Computed values

r2SCAN+U predicts that Zn2Mn2Nb2O9 [P-3c1] has a largest atomic moment of 4.18 μB, a magnetisation of 0.00 T and a lead of parallel spins over the best other order of -37 meV per magnetic atom.
r2SCAN predicts that SrHf2O5 [P2_1] has a volume of 14 Å³/atom.
r2SCAN+U gives Ba2NiTe3O12 [R-3m] (remark: the magnetic order is undecided) a largest atomic moment of 1.71 μB, a magnetisation of 0.00 T and a lead of parallel spins over the best other order of 0.0 meV per magnetic atom.
HSE06 predicts that Na4B2O5 [C2/c] has a computed band gap of 5.7 eV.